DFT results

[PBEsol] Ga₄La₂MgZn₃ [#21]: density of states within about 0.4 eV of the Fermi energy = 0.328 states/eV per atom
[PET-OMAD-S (machine-learned potential)] NbSi₂Zr₂ [#127]: c44 = 96.51 GPa, VRH Poisson's ratio = 0.264, isotropic aggregate V_P = 6.193 km/s, transverse sound velocity v_t of the polycrystalline aggregate = 3.505 km/s, elastic Debye temperature θ_D = 448.7 K
[r²SCAN+rVV10] AsCoSc₂ [#38]: density of states within about 0.4 eV of the Fermi energy = 0.676 states/eV per atom
[HSE06] Mo₄Ta₅W [#123] (remark: doubtful: it includes the strain energy of another functional's geometry): enthalpy of formation = -0.19 eV atom⁻¹
[HSE12s] (10-11)-oriented AuIn₄Ni₂ surface [#166], film thickness 7.2 Å: density of states within about 0.2 eV of the Fermi energy = 0.409 states/eV per atom
[PBEsol] AgS₆Ti₃ [#163], Br replacing S, 1 of 24 replaced: density of states within about 0.4 eV of the Fermi energy = 0.456 states/eV per atom
[HSE06] AlO₆RuSr [#149]: total magnetic moment per atom = 0.11 μ_B/atom
[PBEsol+DMFT] (010)-oriented MnP₂Rb₂S₆ surface [#14], film thickness 6.1 Å: maximum dynamically screened moment of a d shell in the paramagnetic state = 4.803 Bohr magnetons, largest unscreened (instantaneous) d-shell local moment = 4.824 Bohr magnetons
[r²SCAN] CsPbTlBr6 [P312], (11-20) surface, 3.8 Å film: VBM depth below vacuum = 6.71 eV
[LDA] Ca4Pt4SiGe3 [R3] (remark: doubtful: it includes the strain energy of another functional's geometry): enthalpy of formation = -0.88 eV atom⁻¹
[r²SCAN+rVV10] NaLiTe [P4/nmm]: electron band mass = 0.45 m_0
[HSE06] Y6RuGa2 [P31m], neutral Ru-on-Y antisite (12-fold site), 27-atom cell, from the pure elements (remark: doubtful: it includes the strain energy of another functional's geometry): defect formation energy = 0.80 eV
[HSE06] Si₂Ti₂W, (101) slab, roughly 11 angstroms thick, using the ordered phase's crystallographic axes, outermost titanium atoms replaced by hafnium: calculated E_gap = 0.00 eV
[optB88-vdW] (100)-oriented InRh₃ surface [#59], film thickness 9.0 Å: density of states within about 0.2 eV of the Fermi energy = 1.349 states/eV per atom
[PBEsol] β-MgMoO₄ [#12], P replacing Mg (site 1 of 2), 25% P substitution: cell spin magnetic moment = 1 Bohr magnetons
[vdW-DF-C09] F₆InScSn [#143]: G_VRH = 13.81 GPa, Young's modulus (Voigt–Reuss–Hill average) = 35.72 GPa, c11 = 65.64 GPa, c12 = 41.18 GPa, c13 = 15.28 GPa